compound  symmetry  case  theory  remark  result  lab value
KInF₄  No. 119  -  r2SCAN  -  crystal density 3.843 g/cc; average nearest-neighbor distance 2.109 Å; cell parameter a 7.806 Å; lattice parameter c 3.260 Å; average distance from the In site to its 4 nearest neighbors 2.012 Å  -
MnW₂Si  No. 225  -  PBEsol  not the ground state  crystal density 13.74 g/cc; average nearest-neighbor distance 2.606 Å; cell parameter a 6.017 Å; average distance from the W site to its 8 nearest neighbors 2.606 Å  -
perovskite CsCaF₃  -  (001) biaxial strain, ε = -1%  PBEsol  -  crystal density 4.293 g/cc; average nearest-neighbor distance 2.412 Å; shortest bond length from Ca to its first coordination sphere 2.221 Å; maximum first-shell bond length around calcium 2.255 Å; strain component in the direction normal to (001) 0.512 %  -
graphite (C)  No. 194  -  rev-vdW-DF2  -  crystal density 2.291 g/cc; average nearest-neighbor distance 1.424 Å; cell parameter a 2.466 Å; lattice parameter c 6.616 Å; minimum nearest-neighbour distance for C 1.424 Å  density = 3.51 g/cm³ (hexagonal diamond, theoretical density), a = 2.461, c = 6.708 Å (graphite, 288 K, natural specimen, X-ray diffraction)
L12 Ni₃Pt  No. 221  -  PBEsol  -  crystal density 13.21 g/cc; average nearest-neighbor distance 2.546 Å; cell parameter a 3.600 Å; average distance from the Pt site to its 12 nearest neighbors 2.546 Å  a = 3.65 Å (L1_2)
ordered SnHf₀.₅Ti₀.₅O₃  No. 25  -  PBE  -  crystal density 6.642 g/cc; average nearest-neighbor distance 2.012 Å; cell parameter a 3.980 Å; b-axis length 7.882 Å; lattice parameter c 4.462 Å; average distance from the Sn site to its 8 nearest neighbors 2.659 Å  -
ErTaO₄  No. 119  -  PBE  -  crystal density 7.650 g/cc; average nearest-neighbor distance 2.026 Å; cell parameter a 4.018 Å; lattice parameter c 11.08 Å; average distance from the Ta site to its 6 nearest neighbors 2.012 Å  -
HfPtTe₄  No. 10  -  rev-vdW-DF2  -  crystal density 8.635 g/cc; average nearest-neighbor distance 2.775 Å; cell parameter a 6.309 Å; b-axis length 4.019 Å; lattice parameter c 6.706 Å; ∠(a, c) of the conventional cell 91.53 °  -
Sn₃CO₈  No. 156  -  PBE  -  crystal density 2.956 g/cc; average nearest-neighbor distance 1.689 Å; cell parameter a 5.838 Å; lattice parameter c 9.442 Å; average distance from the C site to its 4 nearest neighbors 1.416 Å  -
Sn₅C₃  No. 6  P = 3 GPa  r2SCAN  -  crystal density 7.016 g/cc; average nearest-neighbor distance 2.152 Å; average distance from the Sn site to its first coordination shell 2.769 Å  -
MgCuBiBr  No. 123  -  PBE  -  crystal density 6.301 g/cc; average nearest-neighbor distance 2.716 Å; cell parameter a 4.275 Å; lattice parameter c 5.432 Å; average distance from the Bi site to its 6 nearest neighbors 2.921 Å  -
body-centered cubic Nb  -  -  LDA  -  crystal density 9.020 g/cc; average nearest-neighbor distance 2.811 Å; cell parameter a 3.246 Å; average distance from the Nb site to its 8 nearest neighbors 2.811 Å  density = 8.6 g/cm³ (wire), a = 3.302 Å